Simulation summary

Task: estimate the DFT-HSE06 result for CaCS$_{3}$ [R$\bar{3}$c, rhombohedral].
Answer: calculated min. direct gap 2.62 eV, density 2.13 g/cc and energy above the convex hull of competing phases 288 meV atom⁻¹